We ran DFT (PBEsol) on GaNbSi2 in P21 and found that its formation enthalpy is -0.21 eV atom⁻¹. When a neutral molybdenum vacancy (site 2 of 2) in MoN (molybdenum mononitride) in P63/mmc (32-atom cell, Mo-rich) is calculated with PET-OMat-S (machine-learned potential), the formation enthalpy is 0.02 eV.